Crystal; Case; Functional; Remark; Initial-state In 1s core-level shift (CLS) from the mean In binding energy in the defect-free film [eV]; Initial-state contribution to the In 1s binding energy shift, referenced to the same atom with no defect present [eV]
amorphous InGaZnO4 cooled from the melt at 270 K/ps; "In atom (neighbours O at 2.05, 2.07, 2.17, 2.24 and 2.26 Å; nearest metal Ga at 3.11 Å; 2.27 Å from the defect) at an O vacancy (charge +2; the missing O was bonded to 3 In; nearest metals In at 2.3 Å, In at 2.5 Å, In at 2.7 Å, In at 3.2 Å and Ga at 3.5 Å)"; r2SCAN; "not checked against measurements; a learned potential made the glass; without the cell's charged background, about 0.2 eV higher per unit of positive charge; with the core hole its sign may differ"; 0.07; 0.55